DFT results

* cubic AlRh (space group Pm-3m, cubic), freestanding NW (wire axis ∥ [111], D = 0.81 nm), Al10Rh10 per period, 20 atoms in total: r2SCAN (remark: not checked against measurements) formation energy per atom relative to the parent bulk crystal at 0 K 0.983 eV atom⁻¹, (E − E_bulk)/A at 0 K (A the nominal surface area) 2.41 J/m2
* the reaction COH* → CO* + H* on Si-terminated C49-TiSi2(021) (axes a < c < b): r²SCAN+rVV10//rev-vdW-DF2 (remark: the same calculation in rev-vdW-DF2 missed its lab check) activation energy from the adsorbed reactant 0.80 eV
* TiN(001)/a-HfO2/TiN(001) stack with 5.2 extra O atoms per nm², O atom (bonded to 1 Ti at 1.74 Å and 1 Hf at 2.12 Å with an angle of 151°; 1.7 Å from the defect's centre; 1.9 Å into the amorphous HfO2 from the electrode's outer plane) at a Ti vacancy (in the electrode's outer plane) in a stack: r²SCAN ΔSCF (remark: atoms' shifts narrowly missed their lab check; one small model of the interface; the stack has a lower, rebuilt form; atoms move off their sites; the oxide's binding energies are probably too high) oxygen 1s photoelectron binding energy Eb below the Fermi level, calibrated to one experimental reference line 529.34 eV
* gas-phase reaction Li(dmae) → Li + dmae, dmae: 2-dimethylaminoethoxo: ωB97M-V//PBE0-D3(BJ) (remark: not checked against measurements) bond-breaking enthalpy at 298 K 416.4 kJ/mol, G(products) − G(reactants) at 298 K and 1 bar 376 kJ/mol, G(products) − G(reactants) at 500 K and 1 bar 349 kJ/mol, G(products) − G(reactants) at 700 K and 1 bar 321 kJ/mol
* ligand exchange reaction [Ru(H2O)6]³⁺ + C4H4NO2⁻ → [Ru(C4H4NO2)(H2O)5]²⁺ + H2O in water, ligand, in any protonation state: succinimidate: ωB97M-V/SMD//B3LYP-D4 with 12 explicit outer waters (remark: this method missed its lab check; the method's mean absolute error on like measurements is 1.8 log units; a structure keeps a stray imaginary mode) common logarithm of the equilibrium binding constant at 25 °C 14.3, standard Gibbs free energy of reaction at 25 °C -81.5 kJ/mol
* diamond-cubic Ge (space group Fd-3m, cubic), As interstitial migration, path: the lowest for long-range travel, charge 0: r2SCAN (remark: a rival form or path lies close; this method missed its lab check) activation energy for migration under hydrostatic strain, volume change -1.5% 0.087 eV, activation energy for migration under hydrostatic strain, volume change +1.5% 0.068 eV, Em at -2% biaxial (001) in-plane strain, most favourable orientation 0.067 eV, Em at +2% biaxial (001) in-plane strain, most favourable orientation 0.075 eV, migration energy at -1% strain under uniaxial stress along [110], most favorable orientation 0.068 eV, migration energy at +1% strain under uniaxial stress along [110], most favorable orientation 0.083 eV
* first transition state in the aqueous cleavage of the Si-P bond of SiH2(OH)-PH2 (a cluster model of phosphorus-doped silicon) by OH⁻, 3 further explicit waters, etchant at 1 mol/L, associative path; at this point: Si-O forms: B3LYP-D4/C-PCM Si–P distance to the leaving group 2.269 Å, magnitude of the imaginary wavenumber 68 cm^-1, incipient Si–O bond length 2.823 Å, entering group–reaction centre–leaving group angle 74 deg
* the gas-phase oxidative addition IrCp(CO) + H2O → IrHCp(OH)(CO): PBE0-D3(BJ)//ωB97X-D3(BJ) (remark: the same calculation in ωB97M-V missed its lab check on activation energies; strong spin-orbit coupling is left out) activation enthalpy at 298 K relative to the separated reactants on the singlet surface -31.8 kJ/mol
* the (001) surface of monoclinic (P21/c) ZrO2, with water at a chemical potential of -1.0 eV from a free molecule's energy at 0 K, lowest termination found: r²SCAN+rVV10 (remark: this method missed its lab check) surface energy 1.14 J/m²
* single Co adatom on In-substituted Cu(111) (In in 1/4 of the top layer): r²SCAN+rVV10 (remark: the added element's arrangement is assumed) ΔEex (exchange with a surface atom) -0.162 eV
* additional Ir atom in F-doped silica glass (SiOF) with 7% F, charge state 0, averaged over the lowest-energy site in each cell: DD-PBE0 on r²SCAN geometries (remark: not checked against measurements; the glass is a bond-switching model) solution energy with a gas-phase Ir atom as reference -0.97 eV
* cubic TiN (space group Fm-3m, cubic), Ag diffusion via vacancies, substitutional on the Ti site, paired with V_Ti: r2SCAN (remark: this method missed its lab check) diffusion activation energy at constant vacancy concentration 3.34 eV